Simulation summary

Q: What does HISS give for Ca2AuZn2 (Immm)?
A: The theoretical band gap is 0.0 eV.

Task: estimate the PBEsol result for NbCuRhAl (P4mm).
Answer: resistivity at 300 K 27 μΩ cm

Q: What does PBEsol+DMFT give for CsCoS2 (Immm) (-3.6% uniaxial strain along [001], other dimensions held)?
A: The largest lasting moment of a d shell in the paramagnet is 0.665 μB, the largest instantaneous moment of a d shell is 1.661 μB and the mass enhancement of the quasiparticles is 1.644.

Task: estimate the optB88-vdW result for ordered Sn$_{0.25}$Ge$_{0.5}$Si$_{0.25}$O$_2$ (P$\bar{4}$).
Answer: theoretical smallest direct gap 3.345 eV

Q: What does evGW0@r2SCAN give for Hg4BrCl5I2 (Fmm2)?
A: The theoretical band gap is 2.6 eV.

Task: estimate the DD-RSH-CAM result for the lutetium potassium oxide LuKO$_2$ (R$\bar{3}$m).
Answer: theoretical smallest direct gap 3.567 eV

Q: What does PET-OMat-S (machine-learned potential) give for the iron silicide Fe$_5$Si (Cmmm)?
A: The volume is 11 Å³/atom.

Q: What does r²SCAN give for HgZn$_3$OTe$_3$ (R3m)?
A: The volume is 26 Å³/atom.

Task: estimate the MACE-MPA-0 (machine-learned potential) result for Sr2ZrTiO6 (Pm).
Answer: bulk modulus 62 GPa

Q: What does LDA give for the calcium platinum silicide Ca$_2$Pt$_3$Si (R$\bar{3}$m)?
A: The volume is 17 Å³/atom.

Q: What does r²SCAN give for Cs3RbTe2 (P-4m2) (+0.75% biaxial strain in the (001) plane)?
A: The energy relative to the unstrained cell is 0.367 meV/atom and the mean in-plane stress, positive in tension is 0.135 GPa.

Q: What does r²SCAN give for NaRa$_2$O$_6$Br (Fm$\bar{3}$m) (-1% biaxial strain in the (001) plane)?
A: The volume is 14 Å³/atom.

Q: What does HSE06 give for Y2S3 (R-3) (on the lattice of Sc2S3)?
A: The theoretical band gap is 2.7 eV.
Experimentally, unstrained Y2S3 (monoclinic, P21/m) has a band gap of 2.58 eV.

Q: What does r²SCAN give for the titanium molybdenum copper germanide TiMoCu$_2$Ge$_4$ (P4mm) (remark: doubtful)?
A: The resistivity from phonons at 300 K (in the basal plane) is 78.10 μΩ cm, the resistivity from phonons at 300 K (along c) is 72.48 μΩ cm, the electron-phonon coupling constant λ is 0.241 and the electrons' mean free path at 300 K is 5.729 nm.

Q: What does PBEsol give for the La-Zn compound La$_2$Zn$_3$ (P$\bar{3}$m1) (on the lattice of Sr2Zn3)?
A: The density of states within about 0.2 eV of the Fermi level is 1.074 states/eV per atom, the Drude plasma energy (mean over directions) is 2.982 eV, the Drude plasma energy (in the basal plane) is 3.414 eV, the resistivity times mean free path, ρλ (mean over directions) is 18.70 10⁻¹⁶ Ω m², the resistivity times mean free path, ρλ (in the basal plane) is 15.04 10⁻¹⁶ Ω m² and the resistivity times mean free path, ρλ (along c) is 36.51 10⁻¹⁶ Ω m².

Task: estimate the PBEsol result for Zr4CSb2P (P-3m1) (remark: without LO-TO splitting).
Answer: highest zone-center phonon 476 cm-1

Q: What does r2SCAN+rVV10 give for CuAuCdGeTe4 (I-4)?
A: The volume is 30 Å³/atom.

Task: estimate the HISS result for the sodium aluminum selenide NaAlSe$_2$ (C2/c) (+1.6% biaxial strain in the (001) plane, other dimensions held).
Answer: theoretical band gap 4.0 eV

Q: What does r²SCAN give for the strontium titanium oxide Sr$_4$Ti$_3$O$_{10}$ (I4/mmm) (-1.6% biaxial strain in the (110) plane)?
A: The lattice constant a is 3.894 Å, the lattice constant c is 27.70 Å, the density is 5.176 g/cm³, the mean distance to the nearest neighbour is 2.086 Å, the shortest distance from O to its first shell of neighbours is 1.927 Å and the longest distance from O to its first shell of neighbours is 1.961 Å.
In the lab, unstrained Sr4Ti3O10 (Ruddlesden-Popper n=3, I4/mmm) shows a = 3.9 Å.

Q: What does r²SCAN give for Y$_4$AsP$_2$Se (P2/m)?
A: The lattice constant a is 7.013 Å, the lattice constant b is 4.048 Å, the lattice constant c is 7.037 Å, the density is 5.034 g/cm³, the mean distance to the nearest neighbour is 2.834 Å and the β of the conventional cell is 109.3 °.

Task: estimate the vdW-DF result for HfZr3CN3 (Pmm2).
Answer: volume 13 Å³/atom

Task: estimate the PBEsol result for cobalt monosilicide (Immm).
Answer: volume 11 Å³/atom

Task: estimate the HSE06 result for the magnesium copper arsenide Mg$_2$Cu$_3$As (R$\bar{3}$m).
Answer: volume 15 Å³/atom

Q: What does HSE06 give for Zr$_2$TiSe$_3$Te$_3$ (P3m1)?
A: The density of states within about 0.2 eV of the Fermi level is 0.164 states/eV per atom.

Task: estimate the r2SCAN+rVV10 result for MoTeS$_4$ (P2/m) (+3% biaxial strain in the (100) plane).
Answer: volume 24 Å³/atom

Q: What does HSE06 give for the cesium thallium palladium sulfide CsTlPdS$_2$ (Cm)?
A: The highest zone-centre vibration of the computed cell is 333.9 cm⁻¹.

Q: What does r²SCAN give for ordered Mo$_{0.25}$W$_{0.75}$ (Immm)?
A: The lattice constant a is 3.163 Å, the lattice constant b is 4.475 Å, the lattice constant c is 8.953 Å, the density is 16.96 g/cm³, the mean distance to the nearest neighbour is 2.740 Å and the shortest distance from Mo to its first shell of neighbours is 2.740 Å.

Task: estimate the rVV10 result for Nb$_3$SeS$_8$ (C2/m).
Answer: density of states within about 0.4 eV of the Fermi level 0.575 states/eV per atom

Q: What does GFN1-xTB (tight binding) give for AlB$_3$NAs$_3$ (Pm)?
A: The volume is 13 Å³/atom.

Q: What does vdW-DF-cx give for the calcium zinc germanide CaZnGe (P4/nmm) (on the lattice of CaZnSn)?
A: The density of states within about 0.2 eV of the Fermi level is 0.208 states/eV per atom.

Q: What does DSH give for the cesium mercury telluride Cs$_2$HgTe (Fm$\bar{3}$m)?
A: The theoretical smallest direct gap is 3.056 eV.

Task: estimate the PBEsol result for RbGaAsH (P3m1).
Answer: lowest optical phonon at the zone centre (negative if imaginary) 77.67 cm⁻¹